Calculated properties

At the transition-state theory on ωB97M-V//r2SCAN+rVV10 level, the reaction C2F3O2* + H2 → CF3COOH + H* at a full inhibitor layer of CF3COOH (bound by CF3COOH + OH* → C2O2F3* + H2O; 0.7 per nm²) on methylated amorphous SiO2 with 2.8 Si-CH3/nm² and 1.4 OH/nm² (model of SiOCH) (1.45 nm² surface unit cell, gas-phase pressure of 10 Pa) (remark: r2SCAN+rVV10 missed its lab check on layers' densities and losses; one patch of a glass that a learned potential made; the slab may have a lower form) shows an activation energy for reaction out of the adsorbed state from the Arrhenius equation at 250 °C of 2.02 eV, a decadic logarithm of the rate coefficient in s⁻¹ for reaction out of the adsorbed state at 250 °C of -10.4, a log10 of the backward rate constant (s⁻¹) at 250 °C of 0.8 and a log10 of the reaction probability per impingement at T = 250 °C of -22.4.

According to transition-state theory on r2SCAN+rVV10, the reaction Hf(NMe2)4 → C8H23HfN4* + H* (by C-H scission; Hf(NMe2)4 = tetrakis(dimethylamido)hafnium) at a full inhibitor layer of pyridine (bound by pyridine → C5H4N* + ½ H2; 4.7 per nm²) on clean (110) surface of tungsten (1.48 nm² surface unit cell, gas-phase pressure of 10 Pa) (remark: not checked against measurements; the inhibitors move aside, over an unknown barrier; with estimated vibrations) has an activation energy for reaction out of the adsorbed state from the Arrhenius equation at 250 °C of 1.98 eV, a log10 of the forward prefactor in s⁻¹ at 250 °C, with the adsorbed state as the initial state of 8.5, a decadic logarithm of the rate coefficient in s⁻¹ for reaction out of the adsorbed state at 250 °C of -10.5, a log10 of the backward rate constant (s⁻¹) at 250 °C of 5.3 and a log10 of the reaction probability per impingement at T = 250 °C of -24.1.

At the transition-state theory on r2SCAN+rVV10 level, the reaction Hf(MeCp)2Me(OMe) → C14H19HfO* + H* (by C-H scission; Hf(MeCp)2Me(OMe) = methoxo(methyl)bis(methylcyclopentadienyl)hafnium) at a full inhibitor layer of bis(dimethylamino)dimethylsilane (bound by SiMe2(NMe2)2 → SiC6H17N2* + ½ H2; 1.9 per nm²), less one molecule per cell, on bare Ru(0001) (1.57 nm² cell, gas at 10 Pa) (remark: not checked against measurements; with estimated vibrations) shows an activation energy for reaction out of the adsorbed state from the Arrhenius equation at 250 °C of 0.52 eV, a log10 of the forward prefactor in s⁻¹ at 250 °C, with the adsorbed state as the initial state of 13.1, a decadic logarithm of the rate coefficient in s⁻¹ for reaction out of the adsorbed state at 250 °C of 8.1, a log10 of the backward rate constant (s⁻¹) at 250 °C of 5.4 and a log10 of the reaction probability per impingement at T = 250 °C of 0.0.

At the transition-state theory on HSE06-D3(BJ)//r2SCAN+rVV10 level, the reaction N-H* + HfCl4 → N-HfCl3* + HCl at a full inhibitor layer of benzenethiol (bound by PhSH + NH2* → C6H5S* + NH3; 3.4 per nm²) on amorphous Si3N4 film surface with NH2 and NH site densities of 4.3 and 4.3 nm⁻², respectively (1.16 nm² surface unit cell, gas-phase pressure of 10 Pa) (remark: not checked against measurements; its edge-sharing tetrahedra may be unusually reactive; one patch of a glass that a learned potential made; the slab has a lower form; with estimated vibrations) shows an activation energy for reaction out of the adsorbed state from the Arrhenius equation at 250 °C of 1.60 eV, a decadic logarithm of the rate coefficient in s⁻¹ for reaction out of the adsorbed state at 250 °C of -4.6, a log10 of the backward rate constant (s⁻¹) at 250 °C of 12.3 and a log10 of the reaction probability per impingement at T = 250 °C of -16.7.

According to transition-state theory on ωB97M-V//r2SCAN+rVV10, the reaction OH* + EtOH → OEt* + H2O (EtOH = ethanol) on OH-terminated amorphous HfO2 (6.7 OH nm⁻²) (1.19 nm² surface unit cell, gas-phase pressure of 10 Pa) (remark: r2SCAN+rVV10 missed its lab check on sticking probabilities; one patch of a glass that a learned potential made) has an activation energy for reaction out of the adsorbed state from the Arrhenius equation at 250 °C of 0.56 eV, a decadic logarithm of the rate coefficient in s⁻¹ for reaction out of the adsorbed state at 250 °C of 7.6, a log10 of the backward rate constant (s⁻¹) at 250 °C of 8.8 and a log10 of the reaction probability per impingement at T = 250 °C of -0.4.